Computed values

| Formula | Symmetry | Case | Functional | Result |
|---|---|---|---|---|
| Y3Ni6N | C2/m, monoclinic | - | r2SCAN | E_form -0.59 eV per atom |
| CrFeGe | P-3m1 | - | r2SCAN | magnetic moment per atom 0.34 μ_B/atom |
| HfNbFe3Al | R3m | - | PBEsol | density ρ 9.43 g/cm3; energy above the convex hull of competing phases 45 meV/atom; N(EF) 0.67 per eV per atom |
| Mn5Hg | C2/m, monoclinic | double counting: fixed, bands: pbesol, kelvin: 600 | PBEsol+DMFT at 600 K with a fixed double counting | spectral weight on magnetic ions normalised to the total at the poorer edge of the DMFT energy gap, assigned 0 if there is no gap or a broad band sets it 0.00 %; DMFT lasting moment m averaged over the Mn sites 3.53 μB |